O vacancy near the interface of SiO2 on Si0.75Ge0.25(001) strained to Si, 0.9 Å into the Si0.75Ge0.25 from interface 1, total charge 0, reaction: Si-Si + H2 → Si-H + H-Si; HISS + transition-state theory with a kT/h prefactor (remark: one path at one site in one model; the reactants have a lower arrangement; not checked against measurements); log10 of the zero-point-corrected forward rate per second (at 125 °C): -6.8; log10 of the zero-point-corrected forward rate per second (at 400 °C): 1.5
the gas-phase reaction WO2F2 + SiH4 → WO2HF + SiH3F; ωB97M(2)//PBE0-D3(BJ) (remark: not checked against measurements); reaction enthalpy at 298 K: 2.2 kJ/mol
the reaction CH2CHCC* → CHCHCC* + H* on Mo(111); rev-vdW-DF2 (remark: this method missed its lab check); activation barrier from the adsorbed reactant: 0.62 eV
tetragonal P4mm BaTiO3(001) ferroelectric capacitor with Cr(001) electrodes under short-circuit boundary conditions, tFE = 17 cation layers, TiO2-terminated, BCC Cr strained to the ferroelectric's lattice, sharp interfaces, single domain; spin-polarized r2SCAN+rVV10 on geometries relaxed without spin (remark: the same calculation in r2SCAN+rVV10 missed its lab check; sensitive to spin; carriers spilled into the film in r2SCAN+rVV10, so barriers and fields reflect a pinned band edge, not the interface; includes any change in the interface's bonding); change in the electron barrier on polarization switching (pointing away from the electrode minus toward it): 0.18 eV
wurtzite-type Al0.75Y0.25N(0001) capacitor with Nb-terminated NbN(111) electrodes at zero bias, thickness 8 cation layers, zigzag-chain ordering of the minority cation, B1-NbN strained to the film's in-plane lattice, single domain, abrupt interfaces, P pointing from the first layer to the last; r2SCAN+rVV10 (remark: not checked against measurements; the electrode is strained by up to 7.4%; an electrode reconstructed); mean cation Bader charge in cation plane 1: 2.26 e; mean cation Bader charge in cation plane 2: 2.27 e; mean cation Bader charge in cation plane 3: 2.28 e; mean cation Bader charge in cation plane 4: 2.28 e; mean cation Bader charge in cation plane 5: 2.28 e; mean cation Bader charge in cation plane 6: 2.28 e
fluorinated bixbyite Y2O3(111), with 3.1 bridging F per nm², etch step *YF2 + *O + HF(g) + H2O(g) → *YF2-F + *O-H + H2O(g) (HF splitting its H-F bond over YF2 and O, with H2O as the proton's relay), 1.94 nm² surface cell; ωB97M-V//r2SCAN+rVV10 (remark: not checked against measurements; no saddle was found; the barrier from the intact adsorbed state is unknown); overall barrier (largest rise from any state to a later one, desorption included): 1.12 eV
reaction Ti(N(CH3)2)2(NH)Cl2* → Ti(N(CH3)2)2(NH)Cl* + Cl* on N/Ti-terminated TiN(100); rev-vdW-DF2; Ti-Cl distance in the transition state (breaking bond): 3.89 Å; magnitude of the transition state's imaginary frequency (rigid slab): 56 cm-1; net Bader charge on the adsorbate in the transition state: -1.43 e; zero-point correction to the forward barrier: -0.02 eV
indium nitride, Ti on the In site; r2SCAN with HSE06 band edges + a hydrogenic model with r2SCAN's band mass (remark: an unsure finite-size correction; less sure for a partly filled d or f shell; this method missed its lab check); transition level above valence band (+1/0): 0.67 eV; transition level below conduction band (+1/0): 0.01 eV
[WOF2(OH)(H2O)2] in water, distorted octahedral geometry, doublet spin state; ωB97M-V/SMD//B3LYP-D4 with no outer waters; intrinsic atomic orbital charge on W: 1.99 e; mean intrinsic atomic orbital charge per F ligand: -0.60 e; mean intrinsic atomic orbital charge per water ligand: 0.18 e; intrinsic atomic orbital charge on the hydroxide ligand: -0.48 e; intrinsic atomic orbital charge on the oxo ligand: -0.67 e; intrinsic atomic orbital charge on the most positive H: 0.454 e
amorphous HfO2 with 6.7 OH per nm², reaction MoO2Cl2 → MoO2Cl* + Cl* at a full inhibitor layer of acetylacetone (enol) (bound by Hacac + OH* → C5H7O2* + H2O; 3.3 per nm²), 1.19 nm² cell; r2SCAN+rVV10 (remark: not checked against measurements; from a constrained structure, not a true saddle; one patch of a glass that a learned potential made; the top may be a constrained point on the way into the layer); transition-state energy (relative to the separated reactants): 0.10 eV; shift of the transition-state energy by the inhibitor (inhibited less uninhibited surface, each at its best site): 1.84 eV
electron-impact ion-pair formation of Mg⁺ and Br⁻ from gas-phase MgBr; ωB97M-V//ωB97X-D3(BJ) (remark: not checked against measurements); thermochemical threshold energy at 0 K: 6.85 eV
amorphous InGaZnO4 of low density (5.53 g/cm³), O atom (of a hydroxyl; neighbours Zn at 1.87 Å (which has 4 O), Zn at 1.93 Å (4 O); H at 0.989 Å; 0.99 Å from the defect) at interstitial H (charge +1; as a hydroxyl; nearest metals Zn at 2.4 Å, Zn at 2.5 Å, Zn at 2.7 Å, In at 3.1 Å and Ga at 3.4 Å); LAK with a full core hole on r2SCAN geometries (remark: such values missed their lab check; a learned potential made the glass; includes a lasting rearrangement of the glass); shift of the onset of the O K-edge absorption (relative to the same atom without the defect): 1.58 eV; shift of the centroid of the O K-edge absorption (relative to the same atom without the defect): 1.14 eV
4H-silicon carbide (P6_3mc, No. 186), complex formed by As on the Si site and a H interstitial, 4H polytype, charge +1, spin 1/2, on the quasi-cubic site of Si, about Cs symmetry, nucleus: As with 3 C at 1.92 Å, part of the defect and with the most spin; DD-PBE0 on HSE06 geometries (remark: this charge is never the stable one; the isotropic part lacks core polarization); isotropic ⁷⁵As hyperfine coupling a: 1540 MHz; axial ⁷⁵As hyperfine coupling b (A∥ = a + 2b): 152 MHz
polar orthorhombic (Pca21) HfO2 with Lu on 6.25% of the cation sites and compensating vacancies on 1.56% of the O sites, stress-free, one quasi-random Hf30Lu2O63 cell, single domain, axis 1 the long one and 3 along the polarization as counted from fluorite; r2SCAN+rVV10 (remark: not checked against measurements); piezoelectric constant e33: -1.28 C/m²; piezoelectric constant e31: -1.32 C/m²; piezoelectric constant e32: -1.34 C/m²; piezoelectric constant e15: -0.18 C/m²; piezoelectric constant e24: 0.61 C/m²
trigonally bonded (sp²) a-BN, reaction B-N + NH3 → B-NH2 + H-N of one molecule with one B-N bond, one bond chosen for a low-lying TS, d(B–N) = 1.48 Å, ∠B–N–B = 102° and 143° from this bond, 3 N on the attacked B, 3 B on the leaving N; r2SCAN on r2SCAN+rVV10 geometries (remark: barely checked against measurements; the glass is a bond-switching model; probably about 0.2 eV too low, to judge by coupled cluster on molecules; the highest of 2 saddles); transition-state energy (relative to the free gas and the empty glass): -0.82 eV; activation barrier (from the molecule's lowest state beside the bond): 0.24 eV
second transition state in the aqueous cleavage of the Si-O bond of Si(OSiH3)F2-OSiH3 (a cluster model of SiO2) by water (helped by ethylenediamine), 3 further explicit waters, etchant at 1 mol/L, associative path; at this point: 2 H transfers; ωB97M-V/SMD//B3LYP-D4; Si-O Wiberg bond order (bond to the leaving group): 0.69; intrinsic atomic orbital charge on the central Si: 1.96 e; intrinsic atomic orbital charge on the leaving O: -1.02 e